Relaxed structures from a DFT study of the reaction Si-Si + HCl → Si-Cl + H-Si of one molecule with one Si-Si bond in amorphous SiOₓ with x = 1.75 (modelled as Si40O70)

They can include metastable forms, forms that only their symmetry keeps from distorting, and reference structures, such as a clean host or a free molecule. Many lattices were held, and may come from another functional. Learned potentials proposed many of the starting structures, and made any amorphous part.

A cell of the film with the gas or its products, at a minimum along the reaction's path (1 Cl, 1 H, 70 O and 40 Si atoms), relaxed in r2SCAN+rVV10:
112
Lattice="11.6519 -0.2501 0.1872 -0.25 11.7529 0.1363 0.1864 0.1357 11.909" pbc="T T T"
O 5.373 3.067 0.211
H 3.669 10.49 0.226
O 11.422 2.788 0.572
Si 6.354 8.555 0.726
O 7.853 3.739 1.01
O 2.177 7.095 1.057
Si 11.205 4.28 1.197
O 7.862 8.468 1.317
Si 2.74 1.587 1.614
Si 9.024 4.516 1.844
O 1.256 0.981 1.953
O 8.693 6.09 2.032
O 5.356 8.279 1.982
O 2.898 3.064 2.276
O 0.292 4.73 2.44
Si 8.669 7.649 2.447
O 4.142 10.48 2.44
Si 2.154 7.872 2.493
O 10.137 8.304 2.518
O 1.055 9.074 2.538
Si 4.202 0.237 2.867
Si 4.192 8.916 2.92
O 5.646 0.961 3.107
Si 0.207 0.694 3.172
O 9.133 3.783 3.288
O 10.701 1.575 3.372
Si 11.25 9.105 3.371
O 10.984 10.706 3.354
O 1.702 6.743 3.575
Si 2.944 3.763 3.74
Si 1.167 5.206 3.711
O 8.156 1.428 3.806
O 4.357 4.561 3.858
O 7.951 7.786 3.892
Si 9.449 2.382 4.014
O 3.483 0.065 4.332
Si 6.619 1.474 4.288
O 6.674 5.548 4.542
O 4.561 8.835 4.502
O 0.976 0.8 4.606
O 6.258 2.97 4.78
O 2.926 2.582 4.87
Si 5.582 4.416 4.907
O 11.221 8.481 4.863
O 0.225 5.184 5.053
Si 7.161 7.004 5.075
Si 2.486 1.032 5.182
O 6.494 0.504 5.574
O 9.708 2.776 5.563
Si 5.309 8.21 5.809
O 2.458 5.496 6.248
O 8.187 6.75 6.315
O 4.983 4.656 6.406
Si 0.864 5.681 6.466
Si 11.134 8.231 6.454
O 4.329 7.205 6.619
O 0.438 7.224 6.736
O 5.629 9.369 6.902
O -0.057 9.907 6.922
Si 7.184 0.461 7.045
O 8.749 0.895 7.029
Si 3.881 5.702 6.98
Si 9.595 2.27 7.087
Si 9.009 7.794 7.281
O 8.216 9.235 7.337
Si 2.531 0.934 7.502
O 11.08 2.04 7.696
O 2.066 2.494 7.733
O 0.459 4.693 7.688
Si 6.847 9.998 7.769
O 6.382 1.514 8.008
O 8.797 3.296 8.061
O 3.95 0.599 8.214
Si 0.651 3.148 8.159
O 1.187 11.714 8.33
Si 0.014 10.622 8.364
O 3.662 5.48 8.552
Si 5.177 1.25 9.058
O 10.276 11.065 9.068
Si 8.906 6.92 9.424
O 0.3 9.445 9.442
O 6.618 9.836 9.384
O 9.35 5.37 9.507
Si 8.794 3.864 9.574
O 4.598 2.576 9.752
O 0.623 3.037 9.768
O 7.357 7.047 9.893
Si 3.556 5.923 10.095
O 5.807 0.296 10.22
O 7.347 3.816 10.303
O 2.195 6.756 10.371
O 4.784 6.923 10.41
O 9.76 3.032 10.548
O 9.877 7.697 10.453
Si 6.691 10.919 10.601
Si 9.801 11.32 10.617
O 8.194 11.557 10.646
Si 11.025 8.736 10.884
Si 11.146 2.377 11.035
O 3.565 4.588 11.028
O 10.872 0.797 11.115
Si 6.25 7.013 11.083
Si 4.195 3.104 11.225
Cl 2.935 10.283 11.304
O 10.256 10.028 11.489
Si 1.348 7.002 11.726
O 0.383 8.29 11.716
Si 6.865 4.117 11.836
O 3.191 2.035 11.938
O 0.397 5.712 11.884
O 6.46 5.67 11.97
O 6.347 10.183 11.998

A cell of the film with the gas or its products, at a minimum along the reaction's path (1 Cl, 1 H, 70 O and 40 Si atoms), relaxed in r2SCAN+rVV10:
112
Lattice="11.6519 -0.2501 0.1872 -0.25 11.7529 0.1363 0.1864 0.1357 11.909" pbc="T T T"
O 5.312 3.1 0.191
Cl 2.236 11.316 0.209
O 11.347 2.78 0.482
Si 6.361 8.519 0.695
O 7.826 3.789 0.934
O 2.245 7.166 0.954
Si 11.216 4.276 1.117
Si 2.465 1.412 1.221
O 7.86 8.471 1.313
H 3.825 0.53 1.786
Si 9.021 4.524 1.775
O 5.371 8.091 1.925
O 1.085 1.049 1.971
O 8.687 6.088 1.999
O 3.059 2.551 2.306
O 0.357 4.597 2.34
Si 8.676 7.642 2.426
Si 2.2 7.83 2.445
O 10.152 8.286 2.463
O 1.078 8.999 2.581
O 4.548 10.319 2.732
Si 4.428 0.037 3.049
Si 4.286 8.729 2.952
Si 0.149 0.667 3.221
O 5.66 1.037 3.236
O 9.118 3.756 3.202
O 1.816 6.593 3.429
Si 11.253 9.063 3.352
O 10.98 10.662 3.369
O 10.667 1.554 3.454
Si 3.041 3.506 3.61
Si 1.295 5.051 3.574
O 4.455 4.317 3.744
O 8.175 1.397 3.852
O 7.987 7.763 3.89
Si 9.429 2.407 4.017
O 3.424 -0.007 4.298
Si 6.675 1.487 4.403
O 6.653 5.552 4.5
O 4.547 8.484 4.533
O 0.962 0.746 4.631
O 11.163 8.43 4.831
O 2.946 2.515 4.917
O 6.4 2.98 4.921
Si 5.611 4.375 4.878
O 0.364 5.067 4.93
Si 7.224 6.962 5.08
Si 2.469 0.978 5.198
O 9.647 2.876 5.549
O 6.49 0.472 5.64
Si 5.394 8.132 5.875
O 2.537 5.597 6.139
O 4.969 4.64 6.347
Si 0.933 5.659 6.335
O 8.275 6.67 6.292
Si 11.135 8.202 6.423
O 0.443 7.177 6.616
O 4.49 7.183 6.821
O 5.671 9.417 6.83
O -0.032 9.879 6.874
O 8.748 0.93 7.011
Si 3.912 5.694 6.967
Si 7.204 0.443 7.106
Si 9.563 2.323 7.056
Si 9.048 7.725 7.293
O 8.204 9.136 7.406
Si 2.518 0.892 7.523
O 11.056 2.076 7.628
O 0.537 4.691 7.571
O 2.044 2.448 7.737
Si 6.862 9.969 7.793
O 8.752 3.34 8.025
O 6.386 1.483 8.067
Si 0.64 3.16 8.094
O 3.938 0.591 8.248
Si -0.008 10.581 8.329
O 1.167 11.672 8.335
O 3.599 5.427 8.514
O 10.24 11.02 9.009
Si 5.154 1.257 9.1
Si 8.952 6.855 9.435
O 0.245 9.386 9.391
O 6.545 9.821 9.395
Si 8.736 3.83 9.562
O 9.379 5.305 9.59
O 4.577 2.614 9.742
O 0.523 3.109 9.699
O 7.386 7.02 9.823
Si 3.57 6.045 9.999
O 4.809 7.054 10.235
O 5.766 0.296 10.265
O 7.273 3.825 10.255
O 2.196 6.854 10.285
O 9.635 2.894 10.502
O 9.878 7.639 10.497
Si 6.644 10.907 10.618
Si 9.771 11.292 10.56
O 8.162 11.529 10.609
Si 11.009 8.72 10.872
O 10.886 0.757 11.027
Si 11.079 2.349 10.953
O 3.662 4.781 10.997
Si 6.25 7.046 10.984
Si 4.151 3.257 11.167
O 10.22 10.009 11.446
Si 1.374 7.041 11.667
O 0.396 8.321 11.706
O 2.916 2.446 11.803
Si 6.807 4.146 11.791
O 0.459 5.724 11.847
O 6.38 5.696 11.878
O 6.333 10.163 12.017

A cell of the film after the reaction (1 Cl, 1 H, 70 O and 40 Si atoms), relaxed in r2SCAN+rVV10:
112
Lattice="11.6519 -0.2501 0.1872 -0.25 11.7529 0.1363 0.1864 0.1357 11.909" pbc="T T T"
O 11.219 2.833 0.353
Si 6.31 8.536 0.694
O 7.884 3.807 0.792
O 2.32 7.218 0.945
Cl 3.201 11.561 1.001
Si 11.212 4.28 1.089
Si 2.536 1.562 1.284
O 7.792 8.561 1.361
Si 9.015 4.592 1.683
O 1.06 1.216 1.831
O 8.663 6.161 1.846
O 5.297 8.133 1.905
O 3.251 2.546 2.345
O 0.36 4.428 2.322
Si 8.659 7.679 2.394
O 10.13 8.339 2.438
Si 2.186 7.809 2.46
O 1.074 8.991 2.552
Si 0.043 0.799 3.028
O 10.425 1.532 3.109
O 9.078 3.877 3.144
Si 4.276 8.603 3.076
O 4.47 10.202 3.16
O 11.044 10.738 3.2
Si 11.255 9.134 3.288
O 7.898 1.579 3.42
O 1.689 6.547 3.351
Si 1.291 4.978 3.529
Si 3.108 3.511 3.646
O 5.331 0.892 3.66
Si 9.25 2.404 3.779
O 4.514 4.306 3.844
O 8.015 7.673 3.882
Si 4.211 11.347 4.251
O 2.635 11.727 4.283
Si 6.638 1.456 4.403
O 0.65 1.083 4.519
O 6.767 5.434 4.6
O 4.606 8.103 4.588
O 11.125 8.605 4.806
O 2.867 2.521 4.926
O 0.436 4.998 4.939
Si 5.665 4.316 4.986
Si 2.16 1.058 5.131
O 6.367 2.886 5.086
Si 7.341 6.865 5.121
O 9.445 2.625 5.372
O 7.023 0.419 5.572
H 4.557 10.924 5.604
Si 5.513 8 5.939
O 2.641 5.692 6.075
Si 1.033 5.728 6.271
O 8.455 6.623 6.285
O 5.005 4.61 6.437
O 0.556 7.264 6.447
Si 11.202 8.279 6.379
O 5.795 9.37 6.772
O 0.05 9.934 6.873
Si 9.558 2.382 6.959
Si 3.955 5.691 7.01
O 4.648 7.14 7
Si 7.368 0.423 7.151
O 8.882 0.965 7.331
Si 9.164 7.706 7.305
O 11.108 2.313 7.404
O 8.294 9.098 7.405
Si 2.411 0.961 7.462
O 0.653 4.857 7.583
O 2.051 2.539 7.717
O 8.752 3.503 7.835
Si 6.949 9.928 7.779
O 6.35 1.44 7.939
Si 0.657 3.297 8.022
O 3.881 0.614 8.075
Si -0.005 10.612 8.339
O 1.098 11.779 8.392
O 3.527 5.392 8.52
Si 5.11 1.216 8.965
O 10.204 10.969 8.998
Si 8.707 3.844 9.422
O 0.283 9.419 9.398
O 6.581 9.743 9.365
Si 9.018 6.84 9.455
O 0.443 3.15 9.609
O 9.419 5.28 9.613
O 4.528 2.538 9.683
O 7.456 7.03 9.852
Si 3.587 6.032 9.993
O 5.714 0.213 10.102
O 7.244 3.864 10.123
O 4.85 7.026 10.181
O 9.544 2.775 10.277
O 2.233 6.866 10.299
O 9.961 7.607 10.513
Si 9.737 11.275 10.542
Si 6.608 10.864 10.56
O 8.125 11.491 10.603
Si 10.994 2.352 10.837
Si 11.049 8.732 10.876
O 10.864 0.753 10.975
O 3.698 4.758 10.973
Si 6.272 7.04 10.971
Si 4.151 3.218 11.107
O 10.22 10.004 11.439
Si 6.819 4.135 11.687
Si 1.427 7.074 11.684
O 0.455 8.36 11.712
O 2.87 2.478 11.779
O 6.371 5.674 11.843
O 0.528 5.756 11.912
O 5.53 3.191 11.999
O 6.245 10.154 11.964

A cell of the film with the gas or its products, at a minimum along the reaction's path (1 Cl, 1 H, 70 O and 40 Si atoms), relaxed in r2SCAN+rVV10:
112
Lattice="11.7108 -0.0934 -0.024 -0.0935 11.9076 -0.0671 -0.0239 -0.0672 11.7924" pbc="T T T"
Si 10.598 4.687 0.005
O 1.174 8.414 0.04
Si 7.923 6.011 0.202
O 11.241 6.177 0.169
O 2.15 5.915 0.269
O 0.237 1.309 0.439
O 9.027 4.83 0.369
Cl 4.207 0.922 0.456
Si 5.776 4.008 0.549
O 4.168 4.228 0.457
Si 8.375 0.294 0.59
O 6.481 5.459 0.645
H 3.124 1.533 0.824
O 10.632 10.053 0.757
Si 6.329 9.909 0.911
O 6.896 11.437 0.93
O 11.349 3.706 1.023
O 8.337 7.271 1.105
Si 0.345 2.453 1.563
O 4.864 9.823 1.607
O 1.951 2.663 1.779
O 8.979 0.981 1.936
O 6.044 3.264 1.97
Si 7.791 8.471 2.041
Si 10.53 9.852 2.369
O 2.701 8.632 2.647
O 9.088 9.193 2.7
O 0.028 8.991 2.847
O 11.274 1.884 2.883
Si 3.892 9.724 2.879
Si 2.869 3.073 3.087
O 3.187 11.161 3.147
Si 10.03 0.872 3.177
O 6.895 7.849 3.236
O 10.564 11.276 3.151
Si 5.148 3.601 3.295
O 2.135 4.435 3.553
O 5.191 5.206 3.604
Si 1.354 8.41 3.553
O 1.11 6.841 3.899
O 2.696 1.775 4.062
O 4.824 9.296 4.146
Si 3.357 0.348 4.407
Si 5.964 8.181 4.522
O 9.257 1.274 4.551
O 5.769 2.899 4.623
Si 1.913 5.622 4.61
O 4.929 0.479 4.772
Si 4.924 6.138 4.92
O 1.615 9.233 4.903
O 3.313 6.247 5.141
Si 5.896 1.552 5.532
O 2.39 11.709 5.579
Si 8.182 0.947 5.747
O 6.963 8.785 5.664
O 1.138 4.871 5.814
O 8.127 11.223 5.809
Si 2.021 10.227 6.082
O 5.528 5.387 6.211
Si 7.24 10.101 6.564
O 3.326 9.607 6.83
O 5.788 10.754 6.858
O 5.265 1.76 7.04
O 0.762 10.352 7.077
O 8.619 1.679 7.16
Si 0.94 4.529 7.384
O 7.208 3.877 7.501
O 0.881 7.753 7.524
O 11.106 4.011 7.591
Si 6.298 5.201 7.591
Si 4.485 10.304 7.702
O 7.215 6.504 7.889
O 1.76 3.246 7.975
O 7.969 9.765 7.956
Si 0.364 9.185 8.112
Si 8.249 2.856 8.262
O 10.49 9.092 8.264
O 3.914 11.681 8.328
Si 1.512 6.516 8.375
Si 4.776 1.198 8.489
O 3.138 6.654 8.487
O 9.636 5.815 8.693
Si 10.051 4.239 8.79
O 5.228 5.042 8.795
O 4.986 9.245 8.791
Si 9.013 8.981 8.906
Si 8.372 6.786 8.999
O 3.75 2.218 9.179
Si 2.193 2.559 9.382
O 6.037 1.015 9.496
O 1.165 9.459 9.472
Si 4.159 5.972 9.576
O 1.319 1.253 9.803
O 0.902 6.614 9.873
Si 7.096 2.061 10.164
O 10.709 4.026 10.281
Si 4.811 8.793 10.322
O 4.903 7.183 10.366
O 9.04 9.62 10.401
O 10.876 11.479 10.36
O 7.796 6.373 10.45
O 2.086 3.624 10.611
O 3.395 9.311 10.887
Si 1.808 9.548 10.941
Si 0.645 0.344 10.967
O 6.304 3.197 11.024
O 8.055 1.339 11.248
Si 3.054 4.792 11.225
O 6.043 9.395 11.164
Si 9.796 10.714 11.333
Si 0.926 6.783 11.478
O 1.512 11.054 11.451

A cell of the film with the gas or its products, at a minimum along the reaction's path (1 Cl, 1 H, 70 O and 40 Si atoms), relaxed in r2SCAN+rVV10:
112
Lattice="11.7108 -0.0934 -0.024 -0.0935 11.9076 -0.0671 -0.0239 -0.0672 11.7924" pbc="T T T"
Si 10.594 4.733 -0.049
Si 7.954 6.209 -0.045
O 9.072 5.106 0.327
O 11.498 6.03 0.331
O 1.364 8.316 0.274
O 6.506 5.659 0.381
O 2.445 5.845 0.426
Si 8.313 0.178 0.487
O 0.052 1.087 0.512
O 4.456 4.098 0.467
Si 6.085 4.106 0.471
O 8.237 7.59 0.72
O 10.604 9.935 0.677
O 6.728 11.482 0.712
O 11.041 3.498 0.847
Si 6.045 10.007 0.808
Si 0.085 2.342 1.508
O 4.587 10.005 1.56
O 1.647 2.641 1.75
Si 7.607 8.576 1.844
O 8.832 0.793 1.9
O 6.76 3.558 1.861
Cl 4.906 1.646 2.29
Si 10.408 9.804 2.297
O 8.879 9.31 2.543
H 3.601 3.844 2.756
O 11.049 1.865 2.867
O 2.519 8.777 2.877
O 11.53 8.796 2.859
O 6.842 7.732 3.001
Si 3.778 9.811 2.959
Si 9.888 0.769 3.136
Si 2.358 3.199 3.078
O 10.518 11.219 3.087
Si 5.828 3.328 3.178
O 3.146 11.246 3.376
O 5.381 4.86 3.517
O 1.442 4.437 3.589
Si 1.147 8.522 3.731
O 4.857 9.203 4.019
O 2.543 1.968 4.129
O 1.014 6.972 4.204
Si 5.957 8.029 4.336
Si 3.175 0.536 4.545
O 9.127 1.177 4.503
O 6.206 2.76 4.641
Si 1.795 5.622 4.63
Si 4.974 5.9 4.717
O 3.362 6.015 4.684
O 1.19 9.471 5.035
O 4.687 0.667 5.085
O 6.971 8.637 5.477
O 2.192 0.001 5.723
Si 5.948 1.49 5.67
O 8.215 11.05 5.729
Si 8.177 0.772 5.764
O 1.402 4.93 6.029
O 5.435 5.244 6.124
Si 1.885 10.389 6.153
Si 7.242 9.944 6.398
O 3.329 9.745 6.545
O 5.819 10.675 6.632
O 8.676 1.554 7.13
O 5.419 1.863 7.194
O 7.3 3.829 7.369
Si 1.026 4.477 7.527
Si 6.32 5.109 7.453
Si 4.509 10.3 7.493
O 0.958 10.402 7.467
O 11.214 3.841 7.561
O 7.217 6.449 7.636
O 0.966 7.746 7.711
O 7.859 9.638 7.85
O 10.433 9.1 7.941
O 1.882 3.229 8.139
Si 8.301 2.789 8.168
Si 0.303 9.142 8.23
O 4.035 11.665 8.215
O 9.683 5.766 8.318
O 3.199 6.457 8.433
Si 1.563 6.456 8.513
Si 4.861 1.172 8.565
O 4.938 9.181 8.56
Si 10.083 4.215 8.652
O 5.345 4.958 8.74
Si 8.429 6.728 8.69
Si 9.018 8.918 8.708
O 3.797 2.078 9.349
Si 2.262 2.511 9.543
Si 4.265 5.867 9.537
O 6.098 0.959 9.594
O 0.594 9.248 9.802
O 1.308 1.261 9.954
Si 7.227 2.019 10.113
O 1.168 6.569 10.07
Si 4.683 8.766 10.096
O 10.678 4.219 10.18
O 7.909 6.306 10.158
O 4.946 7.18 10.219
O 9.079 9.514 10.219
O 10.852 11.411 10.311
O 3.172 9.182 10.467
O 2.227 3.588 10.763
Si 0.596 0.254 11.009
O 6.568 3.242 10.959
Si 1.671 9.432 10.988
O 5.738 9.489 11.068
O 8.214 1.283 11.161
Si 9.767 10.585 11.235
Si 3.287 4.708 11.317
O 1.52 10.981 11.448
Si 1.173 6.679 11.677

A cell of the film after the reaction (1 Cl, 1 H, 70 O and 40 Si atoms), relaxed in r2SCAN+rVV10:
112
Lattice="11.7108 -0.0934 -0.024 -0.0935 11.9076 -0.0671 -0.0239 -0.0672 11.7924" pbc="T T T"
Si 8.027 6.197 0.055
O 1.297 8.439 0.098
O 11.35 6.248 0.171
O 0.077 1.277 0.335
O 2.274 5.916 0.26
O 4.37 4.318 0.422
O 9.089 5.015 0.401
O 6.539 5.745 0.45
Si 8.216 0.186 0.473
Si 5.99 4.229 0.483
O 6.634 11.441 0.476
O 10.598 10.034 0.693
O 11.384 3.744 0.831
O 8.393 7.548 0.842
Si 6.177 9.918 0.796
Si 0.011 2.402 1.466
O 4.723 9.915 1.522
O 6.579 3.647 1.898
Si 7.759 8.583 1.921
O 8.526 0.545 2.03
Cl 4.47 1.96 2.172
O 1.426 2.382 2.219
Si 10.494 9.882 2.316
O 10.585 2.001 2.54
O 2.629 8.706 2.66
O 9.019 9.295 2.656
O -0.043 8.999 2.851
Si 3.854 9.759 2.869
O 6.919 7.769 3.046
Si 9.725 0.768 3.1
O 10.567 11.334 3.057
Si 5.575 3.405 3.156
O 3.204 11.203 3.242
O 5.014 4.884 3.535
O 2.179 4.405 3.591
Si 1.296 8.443 3.565
Si 1.685 2.861 3.743
O 1.108 6.858 3.9
O 4.86 9.192 4.024
O 2.801 1.889 4.388
Si 5.994 8.05 4.354
Si 3.397 0.391 4.508
O 9.156 1.196 4.55
H 0.472 2.777 4.559
O 6.086 2.785 4.557
Si 1.958 5.655 4.59
Si 4.948 5.973 4.762
O 4.964 0.47 4.864
O 1.529 9.261 4.927
O 3.377 6.298 5.019
O 6.985 8.658 5.514
Si 5.977 1.504 5.59
O 2.417 11.698 5.648
Si 8.188 0.824 5.808
O 8.165 11.097 5.77
O 1.256 4.94 5.868
O 5.565 5.251 6.064
Si 2.01 10.221 6.11
Si 7.221 9.968 6.441
O 5.77 10.634 6.684
O 3.303 9.561 6.839
O 5.306 1.791 7.076
O 0.787 10.393 7.137
O 8.681 1.564 7.198
O 7.259 3.798 7.411
Si 0.977 4.533 7.412
O 11.18 3.867 7.528
Si 6.307 5.098 7.469
O 0.871 7.782 7.538
Si 4.529 10.24 7.633
O 7.18 6.432 7.763
O 7.864 9.672 7.884
O 1.875 3.334 8.066
O 10.42 9.132 8.076
Si 0.302 9.203 8.101
Si 8.305 2.813 8.221
O 9.677 5.804 8.318
O 3.127 6.532 8.328
O 4.059 11.626 8.316
Si 1.49 6.526 8.364
Si 4.838 1.18 8.519
Si 10.075 4.251 8.645
O 5.212 4.922 8.648
O 5.078 9.165 8.686
Si 8.425 6.74 8.765
Si 8.983 8.942 8.781
O 3.756 2.108 9.247
Si 2.224 2.542 9.444
Si 4.127 5.837 9.43
O 6.091 1.075 9.548
O 0.934 9.439 9.548
O 1.26 1.27 9.762
O 1.032 6.674 9.902
Si 7.185 2.12 10.167
O 10.664 4.232 10.175
O 4.837 7.069 10.207
Si 4.772 8.673 10.183
O 8.007 6.3 10.257
O 9.032 9.549 10.29
O 10.843 11.418 10.286
O 3.353 9.295 10.636
O 2.172 3.524 10.748
Si 0.591 0.324 10.902
Si 1.789 9.563 10.9
O 6.472 3.337 10.98
O 5.958 9.142 11.149
Si 3.151 4.749 11.232
Si 9.748 10.654 11.248
O 8.134 1.401 11.275
O 1.541 11.094 11.388
Si 1.058 6.812 11.507
Si 10.598 4.746 11.722

A cell of the film with the gas or its products, at a minimum along the reaction's path (1 Cl, 1 H, 70 O and 40 Si atoms), relaxed in r2SCAN+rVV10:
112
Lattice="11.7108 -0.0934 -0.024 -0.0935 11.9076 -0.0671 -0.0239 -0.0672 11.7924" pbc="T T T"
Si 10.579 4.65 0.02
O 1.151 8.385 0
O 2.154 5.893 0.231
Si 7.915 5.955 0.184
O 11.238 6.137 0.178
O 0.215 1.24 0.418
O 4.147 4.157 0.411
Si 8.392 0.279 0.541
Si 5.756 3.951 0.519
O 9.026 4.8 0.453
O 6.466 5.397 0.607
O 10.629 10.009 0.731
O 6.882 11.451 0.84
Si 6.319 9.923 0.871
O 11.359 3.646 0.989
O 8.269 7.275 1.023
Si 0.35 2.391 1.537
O 4.845 9.887 1.558
O 1.942 2.603 1.758
O 8.966 0.953 1.905
O 5.998 3.186 1.934
Si 7.763 8.462 1.996
Si 10.516 9.81 2.343
O 2.689 8.638 2.589
O 9.073 9.149 2.657
O 0.023 8.959 2.815
Si 3.876 9.734 2.828
O 11.265 1.836 2.857
Si 10.015 0.834 3.149
Si 2.841 3.021 3.054
O 3.171 11.17 3.111
O 10.538 11.234 3.126
O 6.87 7.824 3.187
Si 5.116 3.549 3.267
O 2.121 4.388 3.533
Si 1.353 8.38 3.508
O 5.177 5.159 3.557
O 1.132 6.805 3.847
O 2.671 1.758 4.077
O 4.806 9.282 4.087
Si 3.325 0.326 4.402
O 9.232 1.236 4.519
Si 5.934 8.158 4.469
O 5.739 2.856 4.602
Si 1.909 5.582 4.578
O 4.893 0.44 4.79
Si 4.918 6.103 4.868
O 1.621 9.176 4.873
O 3.31 6.191 5.121
Si 5.874 1.518 5.525
Cl 9.866 7.35 5.5
O 6.922 8.753 5.622
O 2.347 11.664 5.554
Si 8.163 0.906 5.719
O 1.113 4.867 5.799
O 8.114 11.183 5.782
H 10.96 7.123 6.144
Si 2.009 10.175 6.053
O 5.554 5.375 6.154
Si 7.24 10.05 6.535
O 3.323 9.572 6.797
O 5.797 10.712 6.861
O 5.256 1.736 7.043
O 0.745 10.28 7.044
O 8.606 1.644 7.127
Si 0.965 4.467 7.364
O 7.204 3.851 7.457
Si 6.292 5.174 7.549
O 0.835 7.681 7.501
O 11.148 3.918 7.617
Si 4.48 10.262 7.681
O 1.828 3.192 7.918
O 7.193 6.477 7.886
O 7.991 9.693 7.91
Si 0.375 9.137 8.111
Si 8.239 2.829 8.221
O 10.519 9.055 8.347
O 3.906 11.64 8.305
Si 1.498 6.46 8.371
Si 4.78 1.15 8.486
O 3.117 6.645 8.495
O 9.654 5.778 8.588
O 5.192 4.992 8.725
Si 10.045 4.202 8.763
O 4.962 9.201 8.774
Si 9.01 8.931 8.904
Si 8.387 6.726 8.963
O 3.762 2.148 9.229
Si 2.201 2.519 9.355
O 1.263 9.399 9.418
O 6.047 0.947 9.485
Si 4.161 5.931 9.545
O 1.309 1.228 9.78
O 0.856 6.568 9.853
Si 7.103 2.017 10.127
O 10.634 4.021 10.282
O 4.951 7.122 10.321
Si 4.826 8.731 10.302
O 10.912 11.396 10.33
O 7.853 6.223 10.406
O 8.998 9.6 10.388
O 2.058 3.62 10.548
Si 0.661 0.298 10.946
O 3.418 9.219 10.911
Si 1.838 9.5 10.916
O 6.275 3.109 11.009
O 6.052 9.345 11.14
O 8.111 1.328 11.188
Si 3.045 4.756 11.189
Si 9.803 10.675 11.306
O 1.574 11.026 11.399
Si 0.909 6.747 11.458

A cell of the film with the gas or its products, at a minimum along the reaction's path (1 Cl, 1 H, 70 O and 40 Si atoms), relaxed in r2SCAN+rVV10:
112
Lattice="11.7108 -0.0934 -0.024 -0.0935 11.9076 -0.0671 -0.0239 -0.0672 11.7924" pbc="T T T"
O 11.33 6.284 -0.031
O 9.068 4.96 0.095
Si 7.911 6.092 0.074
O 1.285 8.527 0.212
O 0.149 1.435 0.389
O 4.183 4.214 0.38
O 2.198 5.919 0.351
Si 8.271 0.201 0.521
Si 5.786 4.013 0.496
O 6.512 5.453 0.547
O 10.637 10.039 0.719
Si 6.231 9.826 0.838
O 6.76 11.371 0.824
O 11.304 3.851 0.946
O 8.331 7.288 1.062
Si 0.261 2.581 1.505
O 4.756 9.695 1.516
O 1.84 2.82 1.772
O 8.837 0.92 1.866
O 6.003 3.287 1.936
Si 7.756 8.475 2
Si 10.495 9.885 2.335
O 9.025 9.267 2.63
O 11.099 1.988 2.758
O 2.638 8.595 2.757
O -0.047 8.995 2.867
Si 3.86 9.665 2.851
Si 2.81 3.121 3.044
Si 9.927 0.908 3.078
O 3.215 11.135 3.058
O 10.533 11.337 3.074
Si 5.088 3.655 3.244
O 6.92 7.831 3.227
O 5.167 5.256 3.566
Si 1.26 8.418 3.622
O 2.074 4.395 3.73
O 2.749 1.736 3.893
O 1.024 6.846 3.985
O 4.853 9.297 4.087
Si 3.385 0.329 4.306
O 9.155 1.317 4.452
Si 5.982 8.187 4.503
O 5.688 2.929 4.572
O 4.945 0.474 4.707
Si 1.886 5.661 4.696
Si 4.905 6.165 4.902
O 1.442 9.28 4.962
O 3.299 6.337 5.093
Si 5.848 1.59 5.485
O 2.405 11.717 5.479
O 6.962 8.821 5.643
Si 8.137 0.99 5.691
Cl 0.382 2.115 5.673
O 8.108 11.266 5.743
O 1.175 5.027 6.015
Si 2.003 10.28 6.073
O 5.46 5.365 6.186
Si 7.223 10.159 6.515
O 3.339 9.621 6.728
Si 0.638 3.728 6.832
O 5.773 10.825 6.788
O 5.173 1.81 6.978
O 8.606 1.699 7.105
O 0.857 10.515 7.183
O 7.186 3.872 7.447
O 10.908 3.98 7.419
Si 6.269 5.19 7.548
O 0.978 7.943 7.587
Si 4.47 10.35 7.613
O 7.188 6.506 7.789
O 7.93 9.85 7.926
O 1.617 3.305 8.041
O 10.453 9.177 8.082
Si 8.208 2.846 8.23
H 0.564 5.565 8.228
O 3.053 6.294 8.191
Si 0.34 9.335 8.15
O 3.84 11.709 8.227
Si 4.681 1.236 8.42
Si 1.48 6.646 8.409
Si 10.007 4.244 8.73
O 9.574 5.817 8.694
O 4.987 9.296 8.699
O 5.256 5.021 8.798
Si 9.009 9.019 8.795
Si 8.327 6.837 8.903
O 3.658 2.244 9.143
O 5.931 1.021 9.433
Si 2.104 2.587 9.401
Si 4.043 5.883 9.443
O 0.877 9.587 9.637
O 1.253 1.264 9.783
O 1.379 6.969 9.981
Si 7.045 2.007 10.099
O 10.823 4.068 10.144
O 4.627 7.206 10.183
Si 4.705 8.809 10.203
O 9.09 9.574 10.323
O 7.684 6.564 10.365
O 10.821 11.531 10.383
O 2.023 3.626 10.65
O 3.321 9.465 10.709
Si 0.585 0.408 10.986
O 6.304 3.129 11.016
Si 1.749 9.658 10.992
O 7.998 1.214 11.133
O 5.96 9.266 11.103
Si 3.024 4.791 11.212
Si 9.768 10.677 11.303
O 1.499 11.174 11.518
Si 10.634 4.733 11.629
Si 1.081 6.909 11.553
